Calculated properties

Calculations on a (11-20)-oriented surface of RbZnP in #187 (t_film = 8.1 Å) with r2SCAN+D3(BJ) yield an EA of 1.9 eV.

With HSE12s, we obtain for a (101)-oriented surface of Au2In in #140 (t_film = 6.8 Å) a calculated bandgap of 0.0 eV.

With r²SCAN, we obtain for a Ta-on-Hf substitution (14-fold site) in Hf6BGe2 in #157 (1 out of 18) a near-Fermi-level density of states (DOS, window half-width ≈ 0.4 eV) of 0.465 states/eV per atom.

Calculations on SrAl4Ga2 in #25 with MACE-MPA-0 (machine-learned potential) yield an enthalpy of formation of -0.1 eV atom⁻¹.

Calculations on a Ge-on-Ga substitution (site 3 of 3) in Ba2MgGa4Al3 in #21 (1 out of 12) with r²SCAN yield an a-axis length of 6.454 Å, a lattice constant b of 6.483 Å, a lattice parameter c of 11.14 Å, a ⟨d⟩ from the doped site to its 5 NNs of 2.742 Å and a lattice volume change on a per-atom basis of -0.311 %.

Calculations on Zr4Pd2Bi3Sb3 in #42 with HSE yield a calculated bandgap of 0.0 eV.

With MS-PBEl, we obtain for a (001)-oriented surface of Ni5SnAs2 in #71 (t_film = 11.1 Å) a near-Fermi-level density of states (DOS, window half-width ≈ 0.2 eV) of 0.629 states/eV per atom.

With PBEsol+D3(BJ), we obtain for a Si-on-Al substitution in Al6Ge5 in #167 (1 out of 24) (remark: doubtful: it includes the strain energy of another functional's geometry) a ΔE_sub of 0.8 eV.

With HSE, we obtain for Ti4NiBi2 in I4/mcm a near-Fermi-level density of states (DOS, window half-width ≈ 0.4 eV) of 0.637 states/eV per atom.

Calculations on an Al-on-Si substitution (site 10 of 10) in SnSi10C in #6 (1 out of 40) with HSE yield a calculated ε(lowest unoccupied) − ε(highest occupied) of 0.000 eV.

Calculations on an O-on-N substitution in Cr3PtN in #166 (1 out of 7) with r²SCAN (remark: doubtful) yield a ΔE_sub of -5.3 eV.

Calculations on a sheet of N2S3Cl2 in P21 (2 layers) with r2SCAN+D4 (remark: doubtful) yield an EA of 4.6 eV.